DFT results

reduced-density amorphous InGaZnO$_{4}$ (ρ = 4.75 g cm⁻³), O atom (bonded to 1 In and 2 Ga at 1.83 to 2.04 Å), melt-quench model no. 6, without defects by r2SCAN with semicore states (remark: such values missed their lab check; a learned potential made the glass) => ¹⁷O QCC (C_Q) 5.55 MHz